Simulation summary

Crystal, Symmetry, Functional, Shear modulus [GPa], Young's modulus of elasticity [GPa]
orthorhombic CaO₆Pt₃, Immm, r²SCAN, 83, 219
tetragonal BeNi₄Si, P4/mmm, r²SCAN, 116, 298